DFT results

With HSE06, we obtain for a boron–boron defect pair (BC–BSi) in 4H-SiC (most favourable atomic arrangement for each defect charge) (remark: not checked against measurements) a change in formation energy at a hydrostatic volume change of -1.5% (charge 0) of -4 meV, a change in formation energy at a hydrostatic volume change of +1.5% (charge 0) of -2 meV, a change in formation energy at -2% biaxial strain in the (001) plane (charge 0) of -91 meV, a change in formation energy at +2% biaxial strain in the (001) plane (charge 0) of -30 meV, a change in formation energy at -1% strain under uniaxial stress along [100] in the most favourable orientation (charge 0) of -24 meV and a change in formation energy at +1% strain under uniaxial stress along [100] in the most favourable orientation (charge 0) of -6 meV. With HSE06, we obtain for a vacancy–oxygen defect pair (V(Si)–Oᵢ) in Si-I (most favourable atomic arrangement for each defect charge) a change in formation energy at a hydrostatic volume change of -1.5% (charge 0) of -156 meV, a change in formation energy at a hydrostatic volume change of +1.5% (charge 0) of 132 meV, a change in formation energy at -2% biaxial strain in the (001) plane in the most favourable orientation (charge 0) of -787 meV, a change in formation energy at +2% biaxial strain in the (001) plane in the most favourable orientation (charge 0) of -11 meV, a change in formation energy at -1% strain under uniaxial stress along [110] in the most favourable orientation (charge 0) of -186 meV and a change in formation energy at +1% strain under uniaxial stress along [110] in the most favourable orientation (charge 0) of -1 meV. With HSE06, we obtain for a carbon–titanium defect pair (CO–TiHf) in polar orthorhombic HfO₂ (space group Pca2₁, orthorhombic) (most favourable atomic arrangement for each defect charge) (remark: not checked against measurements) a change in formation energy at a hydrostatic volume change of -1.5% (charge +2, Fermi level at the valence band top) of -7 meV, a change in formation energy at a hydrostatic volume change of +1.5% (charge +2, Fermi level at the valence band top) of -11 meV, a change in formation energy at -2% biaxial strain in the (001) plane (charge +2, Fermi level at the valence band top) of -10 meV, a change in formation energy at +2% biaxial strain in the (001) plane (charge +2, Fermi level at the valence band top) of -50 meV, a change in formation energy at -1% strain under uniaxial stress along [100] (charge +2, Fermi level at the valence band top) of -14 meV and a change in formation energy at +1% strain under uniaxial stress along [100] (charge +2, Fermi level at the valence band top) of 8 meV.